When an atomically thin sheet of orthorhombic WSnS4 (tungsten tin sulfide) in Pmmn, No. 59 (2-layer) is calculated with HISS, the work function is 6.4 eV. When the (11-20) surface of La2CuSi in R3m (4.2 Å film) is calculated with LDA, the work function is 3.1 eV.